Calculated properties

Pb4Fe3ScO4(BO3)4 (P21/c) | r2SCAN+U+rVV10 | density: 6.28 g/cm³ | energy above competing phases: 5 meV/atom
triclinic Al2Ti3O5 (P-1, No. 2) | r2SCAN+U | density: 4.28 g/cm³ | energy above competing phases: 90 meV/atom | states at Fermi level: 0.09 per eV per atom
alpha-NbO2 (I41/a), no spin | r2SCAN+rVV10 | density: 5.92 g/cm³ | cohesive energy: 6.99 eV/atom; vs experimental value: NbO2 (I41/a): density = 5.9 g/cm³ (X-ray); NbO2 (tetragonal, I41/a): cohesive energy = 6.9272 eV per atom (0 K)
orthorhombic K4BN2Cl (Cmmm, No. 65), non-spin-polarized | r2SCAN | density: 2.12 g/cm³ | cohesive energy: 3.47 eV/atom